DFT results

Crystal	Space group	Case	Functional	Remark	Result
rhombohedral hafnium tantalum carbide Hf2Ta2C3	R3m	neutral vacant Ta site (VTa) (3-fold site), 28-atom cell, from the pure elements	PBEsol	-	E_form 4.44 eV
monoclinic Cu2B2SSe3	C2	-	HISS	-	calculated largest energy gap near the Fermi level 2.751 eV; calculated HOMO-LUMO energy gap ΔEHL 2.751 eV
rhombohedral magnesium silver chloride MgAgCl3	R-3	(11-20) surface plane, 13.0 Å film	PBEsol	-	ionisation energy 6.94 eV
triclinic lead gold iodide Pb2AuI7	P-1	-	SOGGA	-	calculated HOMO-LUMO energy gap ΔEHL 0.992 eV
monoclinic manganese aluminum silicide Mn2Al3Si2	Cm	(010) surface plane, 7.5 Å film	r2SCAN	doubtful	surface energy γ 1.55 J m-2
tetragonal manganese zinc telluride MnZn3Te4	P-42m	Bi substituting for Te (BiTe), 1 in 16	PBEsol	-	cell parameter a 6.090 Å; lattice parameter c 6.117 Å; average of the 4 shortest interatomic distances from the doping site 2.681 Å; relative change in volume per atom 0.174 %
hexagonal MgPbSSe	P-6m2	-	PBEsol	-	volume per atom 23.0 Å³/atom
monoclinic tungsten oxide W3O8	P2/c	Mo substituting for W (MoW) (site 1 of 2), 1 in 12	r²SCAN+D3(BJ)-ATM	doubtful: the cells may be in different spin or electronic states, so their differences needn't come from the stated change	ΔE_sub -0.99 eV
tetragonal barium platinum boride BaPt4B4	I4/m	-	PBEsol	-	DOS within ~0.4 eV of EF 0.230 states/eV per atom
monoclinic cesium barium thorium sulfide Cs2BaThS4	P2/m	neutral vacant Cs site (VCs) (site 1 of 2), 32-atom cell, from the pure elements	r²SCAN+D4	-	E_form 3.55 eV
orthorhombic Hf4C3O	Cmmm	-	PBEsol	-	DOS within ~0.4 eV of EF 0.228 states/eV per atom
hexagonal HfZrSn intermetallic	P-62m	-	r2SCAN	-	volume per atom 22.6 Å³/atom
VMo intermetallic	-	(001) thin film, about 12 Å thick ({100} on the underlying cubic axes)	PBEsol+SOC	-	vacuum work function 4.13 eV
perovskite YRuO3	-	(001) surface plane, 5.1 Å film	HSE06	doubtful: it includes the strain energy of another functional's geometry	surface energy γ 1.34 J m-2
orthorhombic SrAg2TeS	Cmcm	-	LDA	-	mh* (harmonic average over directions) 0.192 m₀
triclinic gallium aluminum antimonide Ga6AlSb7	P1	Cd substituting for Ga (CdGa) (site 5 of 6), 1 in 12	PET-OMAD-S (machine-learned potential)	-	ΔE_sub 0.60 eV
Cu2CdGeTe4	I-42m	Sn substituting for Cd, 1 in 5	HSE06	doubtful	ΔE_sub 1.38 eV
Cd7ZnS7Te	R3m	neutral S vacancy (site 6 of 7), 48-atom cell, from the pure elements	HSE06	doubtful: it includes the strain energy of another functional's geometry	E_form 3.02 eV
orthorhombic Sr5Pd2Sn intermetallic	Fmmm	neutral vacant Sr site (VSr) (3-fold site), 32-atom cell	r2SCAN	-	DOS within ~0.4 eV of EF 0.496 states/eV per atom
hexagonal vanadium gold carbide V4AuC3	P63/mmc	-	PBEsol	-	bulk elastic modulus 254 GPa
tetragonal Hf4Pd intermetallic	I4/mmm	(110) surface plane, 9.0 Å film	BLYP	-	calculated band-gap energy 0.00 eV
Cu2GaAlTe4	I-42m	neutral Te vacancy, 32-atom cell, from the pure elements	LDA	doubtful: it includes the strain energy of another functional's geometry	E_form 2.85 eV
hexagonal scandium palladium aluminum silicide Sc3PdAl3Si2	P-62m	(10-10) surface plane, 11.4 Å film	PBEsol	-	DOS within ~0.2 eV of EF 0.337 states/eV per atom
tetragonal MoMnFeAl intermetallic	P4mm	Cu substituting for Mn (CuMn), 1 in 8	vdW-DF-cx	doubtful: it includes the strain energy of another functional's geometry	ΔE_sub 0.76 eV